Computed values

formula & functional & remark & result \\
\hline
CdO (100) with an Au (100) overlayer & r²SCAN+rVV10 & this method failed a lab check: work of separation & work of separation 1.27 J/m^2 \\
MoSi$_2$ (001) with an Al (100) overlayer & r²SCAN+rVV10 & - & work of separation 2.46 J/m^2; minimum atom–atom distance between film and substrate 2.43 Å; work function difference (film minus the substrate) -0.279 eV \\
β-gallia-structured Ga$_2$O$_3$ (100) covered by Sb (0001) & r²SCAN+rVV10 & this method failed a lab check: a work of adhesion's change between two substrates & work of separation 0.320 J/m^2; W$_{adh}$ (upper limit 2 × metal surface energy) 0.320 J/m^2; θ$_c$ 86.3 deg \\
SrZn$_2$P$_2$ (10$\bar{1}$1) with a LiF (100) overlayer & r²SCAN+rVV10 & - & work of separation 0.327 J/m^2; minimum atom–atom distance between film and substrate 2.66 Å; potential step due to the interface dipole -0.800 eV \\